Calculated properties

Calculations on a nanosheet of GeBiSbS4 with GGA-PBEsol yield a formation enthalpy of -0.3 eV atom⁻¹.